Computed values

Q: What does rev-vdW-DF2 give for MoOCl<sub>4</sub>(a) → MoOCl<sub>3</sub>(a) + Cl(a) on the Mo(110) surface with a preadsorbed oxygen density of 5.3 atoms/nm² (1.12 nm² cell) (remark: this method missed its lab check on clean surfaces' barriers; the layer rearranges into a higher form than its reference, and a lower one may exist; an adsorbed state may be short-lived; it may split as it lands)?
A: The activation barrier from the adsorbed reactant is 0.02 eV.

Task: estimate the optB88-vdW//rev-vdW-DF2 result for the reaction Ru(PhEt)(chd)* → Ru(cyclo[C(CHCH3)CHCHCHCHCH])(chd)* + H* on Ru(0001) precovered with 3.8 NH per nm² (1.59 nm² cell, PhEt: ethylbenzene, chd: 1,3-cyclohexadiene) (remark: the same calculation in rev-vdW-DF2 missed its lab check on clean surfaces' barriers).
Answer: activation barrier from the adsorbed reactant 0.50 eV and energy of the transition state less that on the clean surface, both relative to the gas 0.73 eV

Q: What does r²SCAN+rVV10//rev-vdW-DF2 give for the dissociation of IrCl(CO)<sub>2</sub>* into IrCl(CO)* and CO* on the Ir(111) surface precovered with CO at 3.9 nm⁻² (1.03 nm² cell) (remark: the same calculation in rev-vdW-DF2 missed its lab check on clean surfaces' barriers; the barrier may be too high, as the path starts above the reactants' lowest state)?
A: The activation barrier from the adsorbed reactant is 0.43 eV, the reverse activation barrier from the separately adsorbed products is 0.62 eV and the energy of the transition state less that on the clean surface, both relative to the gas is 0.32 eV.

Task: estimate the optB88-vdW//rev-vdW-DF2 result for the reaction SiBrI* → SiI* + Br* on Si/Ti-terminated C54-TiSi2(131) (axes a < b < c) (remark: the same calculation in rev-vdW-DF2 missed its lab check; a bond is so stretched that an adsorbate may be little more than its pieces; the barrier may be far too high, as the path may not begin at the reactant's lowest pose; the saddle is mainly another motion than the bond's breaking).
Answer: activation barrier from the adsorbed reactant 0.80 eV

Task: estimate the rev-vdW-DF2 result for the reaction MoO2Br2* → MoO2Br* + Br* on Si-terminated tetragonal MoSi2(112) (remark: this method missed its lab check).
Answer: activation barrier from the adsorbed reactant 0.11 eV and energy of the transition state relative to the gas-phase reactant -2.93 eV

Q: What does optB88-vdW//rev-vdW-DF2 give for the elementary step *Rh(acac)2 → *Rh(acac) + *acac on the Rh(111) facet (acac: acetylacetonate) (remark: the same calculation in rev-vdW-DF2 missed its lab check; DFT didn't follow the whole path)?
A: The activation barrier from the adsorbed reactant is 1.10 eV.

Q: What does RPBE//rev-vdW-DF2 give for H loss from adsorbed COOH to give CO<sub>2</sub>* and H* on β-Mo<sub>2</sub>N(001) with Mo/N termination?
A: The activation barrier from the adsorbed reactant is 0.94 eV.

Task: estimate the r²SCAN+rVV10//rev-vdW-DF2 result for the bond-breaking step that turns adsorbed CH<sub>3</sub>NH into adsorbed CH<sub>3</sub>N plus hydrogen adatom on N/Ti-terminated TiN(100) (remark: the same calculation in rev-vdW-DF2 missed its lab check).
Answer: activation barrier from the adsorbed reactant 1.55 eV